Compound	Symmetry	Method	Result
Nd2Ir7	No. 166	r2SCAN	DOS(E_F) (with SOC) 0.93 per eV per atom
C18H16ClN3O2	P-1	r2SCAN with spin–orbit coupling	valence-band spin splitting 0.00 meV; spin-splitting parameter α of the valence band 0.00 eV Å; energy separation of the spin-split conduction bands 0.00 meV; k-linear conduction-band spin-splitting coefficient 0.00 eV Å
La2CuIn8	P4/mmm	r2SCAN	number of electrons in occupied 5d states per La atom 2.5; occupied La 5d band centre relative to E_F -2.27 eV; number of electrons in occupied 4f states per La atom 0.1; occupied La 4f band centre relative to E_F -1.18 eV; number of electrons in occupied 3d states per Cu atom 9.7; occupied Cu 3d band centre relative to E_F -3.44 eV
Dy2Co(SO4)2(TeO3)2	No. 2	r2SCAN+U	Bader volume averaged over Dy sites 13.2 Å^3; Bader volume averaged over Co sites 8.8 Å^3; Bader volume averaged over Te sites 19.2 Å^3; Bader volume averaged over S sites 3.5 Å^3; Bader volume averaged over O sites 14.6 Å^3
Ag3(PO4)2	No. 2	r2SCAN	single-crystal elastic constant C24 -5.7 GPa; single-crystal elastic constant C25 7.2 GPa; single-crystal elastic constant C26 -11.7 GPa; single-crystal elastic constant C34 17.7 GPa; single-crystal elastic constant C35 21.1 GPa; single-crystal elastic constant C36 2.5 GPa
YScNi2	P4/mmm	r2SCAN	shear modulus G 42.0 GPa; Young's modulus E 111 GPa; Poisson's ratio (μ) 0.32; density ρ 6.03 g/cm3; bulk modulus 101 GPa; universal anisotropy factor A_U 0.09
Zr2As5	No. 63	r2SCAN+rVV10	formation energy from the elements -0.76 eV per atom
Sc2Au2Zn3	No. 12	r2SCAN	theoretical band gap with SOC 0.00 eV